[r2SCAN] Nb2Ni2Sn [Cmmm], 119Sn Mössbauer effect: Sn Mössbauer isomer shift with respect to CaSnO3 or SnO2 = 1.57 mm/s, Mössbauer quadrupole splitting of tin = -1.20 mm/s, electric field gradient Vzz at Sn = 14.1 ×10²¹ V/m², ηQ(Sn) = 0.42
[r2SCAN] Sc2HfZr [R3m]: shortest Sc–Hf distance = 3.16 Å, shortest Sc–Zr distance = 3.22 Å
[r2SCAN] Fe6Sn6Ti [P6/mmm]: mean Bader basin volume V_Bader of Ti = 12.7 Å3, mean Bader basin volume V_Bader of Fe = 13.1 Å3, mean Bader basin volume V_Bader of Sn = 21.3 Å3
[r2SCAN] LiGaCl4 (lithium tetrachlorogallate) [P21/c]: occupation n_4s per Ga atom = 0.9, occupied Ga 4s band center relative to the valence band maximum = -7.28 eV, occupation n_4p per Ga atom = 1.5, occupation n_3p per Cl atom = 5.5, occupied Cl 3p band center relative to the valence band maximum = -1.21 eV
[r2SCAN] stannite-type CuGaS4Zn2: electron effective mass m* = 0.20 m0
[r2SCAN] La3RhIn5 [P-62m]: theoretical Eg = 0.00 eV
[r2SCAN] Fe4Zn8Zr [I4/mmm]: R at λ = 450 nm = 54 %, R at λ = 550 nm = 53 %, R at λ = 633 nm = 54 %, R at λ = 650 nm = 54 %
[r2SCAN] ScRh6P4 [P-6] (remark: elastically unstable): volumetric mass density = 8.48 g/cm³
[r2SCAN] Ag4Mo5O17 [P-1]: formation energy = -1.67 eV per atom
[r2SCAN] LuScO3 [P63/mmc]: splitting of the top two valence bands = 0.15 eV
[r2SCAN+rVV10] K2GeTe5 [I4/mcm]: average K Bader charge = 0.79 e, average Ge Bader charge = 0.44 e, average Te Bader charge = -0.41 e
[r2SCAN] CuI3NaO9 [P-1]: shear modulus G = 15.7 GPa, E = 40.2 GPa, Poisson ratio = 0.28, volumetric mass density = 4.87 g/cm³, modulus of hydrostatic compression = 27.1 GPa, AU = 1.5
[HSE06] Bi2O5Ru [P21/c]: theoretical direct gap Eg^dir = 1.70 eV
[HSE06] CuIn2Se3I [Cm]: theoretical Eg = 1.28 eV
[r2SCAN+rVV10 shifted to the HSE06 gap] KH2Br [Pmmn]: RI (long-wavelength limit) = 1.54, high-frequency dielectric constant = 2.38, optical constant n at 589 nm = 1.56, birefringence in the long-wavelength limit = 0.034, birefringence value (Δn) at λ = 589 nm = 0.034, Abbe number = 39
[r2SCAN+U] Fe5NiO8 [C2/m]: occupation n_3d per Ni atom = 8.2, occupied Ni 3d band center relative to the valence band maximum = -4.10 eV, occupation n_3d per Fe atom = 5.8, occupied Fe 3d band center relative to the valence band maximum = -6.44 eV, occupation n_2p per O atom = 5.2, occupied O 2p band center relative to the valence band maximum = -4.73 eV